Computed values

| Formula | Symmetry | Case | Method | Remark | Result |
|---|---|---|---|---|---|
| the reaction CH3O* → HCHO* + H* on Rh(100) | - | - | rev-vdW-DF2 | this method missed its lab check | activation barrier from the adsorbed reactant 0.51 eV |
| clean Ge(100)-p(2×2) with buckled dimers | - | Si atom (bonded to 3 Cl and Si, and to Ge of the surface) of intact adsorbed Si2Cl6, at a coverage of 0.78/nm² | HSE06 ΔSCF on r2SCAN+rVV10 geometries | its lab check passed, but had no case like this; at best metastable, as a reacted form is lower | core-level Si 2p3/2 binding energy (from the vacuum level of the adsorbate-free surface, calibrated to one measured line) 106.53 eV |
| InAlP2 | P-4m2 | W_i | r2SCAN with HSE06 band edges | a lower state may be missing; spin-orbit coupling matters here, and is left out; less sure for a partly filled d or f shell; a charge may not be stable; an unsure finite-size correction | transition level above valence band (+4/+3) 0.01 eV; transition level below conduction band (+4/+3) 2.25 eV |
| amorphous Ga-Zn oxide (Ga:Zn = 5:1) | - | O atom (neighbours Ga at 1.87 Å (which has 4 O), Ga at 1.88 Å (5 O), Ga at 1.89 Å (4 O); 2.45 Å from the defect) at an O vacancy (charge 0; the missing O was bonded to 2 Ga and 1 Zn; nearest metals Ga at 1.3 Å, Zn at 1.8 Å, Ga at 2.4 Å, Ga at 2.9 Å and Zn at 3.5 Å) | r²SCAN | such values missed their lab check; a learned potential made the glass | quadrupole coupling C_Q of ¹⁷O 5.05 MHz; field-gradient asymmetry η 0.52 |
| fluorinated (-111)-oriented slab of monoclinic HfO2 with 18.3 × 10¹⁴ fluorine atoms per cm² | - | ligand transfer F* + AlCl3 → Cl* + AlFCl2, which hands Cl to a top Hf atom (originally bonded to 5 F and 3 O), simulation cell with a 1.31 nm² cross-section parallel to the surface | ωB97M-V//r2SCAN+rVV10 | not checked against measurements; other bonds change too; the starting site has a lower form; the surface is metastable, as it has a lower form | reaction energy (from the most strongly bound state found to the separated products) 2.01 eV |
| free-standing (001) slab of polar orthorhombic (Pca21) ZrO2 with 6 cation layers | - | polar axis c, 1×2 cell, 2 OH⁻ on the positive face and 2 H⁺ on the negative face, co-doped with 1 Ta for Zr and 1 N for O per 53 Å² cell, dopants in the outermost cation layer at the positive face | r2SCAN+rVV10 | not checked against measurements; includes a lasting rearrangement of the host | mean effective coordination number of Ta 4.9; mean bond length of Ta 1.963 Å; mean Bader charge of Ta 2.85 e; mean number of cations bound to NH2 2; mean bond length of NH2 2.27 Å; mean Bader charge of NH2 -0.56 e |
| amorphous indium gallium zinc oxide with an atomic ratio of In:Ga:Zn = 2:3:1 | - | O atom (bonded to 2 Ga and 2 Zn; to 2 Ga and 1 Zn without the defect; 2.37 Å from the defect) at interstitial H (charge -1; as a hydroxyl; nearest metals In at 2.3 Å, Ga at 2.5 Å, Ga at 2.6 Å, Ga at 2.7 Å and Zn at 3.0 Å) | LAK on r2SCAN geometries | such values missed their lab check; a learned potential made the glass; metals trap two of the electrons, and in HSE06 such forms are almost never as stable as charge +1; includes a lasting rearrangement of the glass; the sign means little, as η is near 1 | quadrupole coupling C_Q of ¹⁷O -3.16 MHz |
| gas-phase dissociative electron attachment e⁻ + PMe2(tBu) → PMe2⁻ + tBu | - | - | CCSD(T)//ωB97X-D3(BJ) | not checked against measurements | thermochemical threshold energy at 0 K 2.25 eV |
| zero-bias junction of w-Al0.67Sc0.33N(0001) with Ti-terminated TiN(111) on both sides | - | 8 cation planes thick, ordered alloy with zigzag chains of the rarer cation, rock-salt TiN strained to fit the film, single domain, with Si in place of all the outermost cations at its top interface, polarized away from the top interface | r2SCAN+rVV10 | not checked against measurements; the electrode is strained by up to 5.6%; an interface reacted; carriers spilled into the film in r2SCAN+rVV10, so barriers and fields reflect a pinned band edge, not the interface | out-of-plane electric field in the film (negative if it opposes the polarization) 13.5 MV/cm |
| bare (010) facet of the β polymorph of Ga2O3 | - | ordered monolayer of the carboxylic acid C13H26O2 (R-COOH → RCOO* + H*, R = dodecyl, H* on a surface anion), 1.46 × 10¹⁴ molecules/cm², 1 per cell | rev-vdW-DF2 | this kind of calculation missed its lab check | monolayer thickness (from the uncoated surface's top atom to the molecules', not counting H) 4.1 Å |
| inward diffusion of P at the Cu(100) surface | - | 1.7 P atoms/nm², from its most stable site on the surface to that 2.15 to 4.3 Å deep | r2SCAN+rVV10 + harmonic transition-state theory on rescaled rev-vdW-DF2 geometries and vibrations | not checked against measurements; the saddle leads to a state with a displaced host atom | log10 of the rate constant in s⁻¹ (200 °C) -27.0; log10 of the rate constant in s⁻¹ (300 °C) -20.1; log10 of the rate constant in s⁻¹ (400 °C) -15.2 |
| single Pd atom adsorbed at the B step edge (triangular microfacet) of Au(111) | - | - | r2SCAN+rVV10 | - | energy at the step's foot relative to the terrace -0.865 eV |